First-principles data

Calculations on the reaction chd* → cyclo[CH2CHCHCHCHCH]* + H* on Ru(0001) precovered with 1.3 cod per nm² (1.59 nm² cell, chd: 1,3-cyclohexadiene, cod: 1,5-cyclooctadiene) with optB88-vdW//rev-vdW-DF2 (remark: the same calculation in rev-vdW-DF2 missed its lab check on clean surfaces' barriers; an adsorbed state may be short-lived) yield an intrinsic activation energy of the surface step, from the adsorbed reactant of 0.08 eV.

Calculations on the surface reaction CH₃CH(CH₃)OH_ads → CH₃C(CH₃)OH_ads + H_ads on Mo(110) with 2.9 × 10¹⁴ cm⁻² of preadsorbed (CH₃)₃CN (supercell area of 1.75 nm²) with rev-vdW-DF2 (remark: this method missed its lab check on clean surfaces' barriers) yield an intrinsic activation energy of the surface step, from the adsorbed reactant of 1.30 eV and a TS energy vs. gas-phase reactant of 0.84 eV.

Calculations on CH₂C(O)CHC(CH)O(ads) → CH₂C(O)CHC(C)O(ads) + H(ads) on the Rh(100) surface with rev-vdW-DF2 (remark: this method missed its lab check) yield an intrinsic activation energy of the surface step, from the adsorbed reactant of 0.64 eV.

Calculations on the reaction Ir(acac)3* → Ir(acac)2* + acac* on Ir(111) precovered with 3.7 CH3 per nm² (1.61 nm² cell, acac: acetylacetonate) with r2SCAN+rVV10//rev-vdW-DF2 (remark: the same calculation in rev-vdW-DF2 missed its lab check on clean surfaces' barriers; DFT didn't follow the whole path) yield an intrinsic activation energy of the surface step, from the adsorbed reactant of 1.46 eV.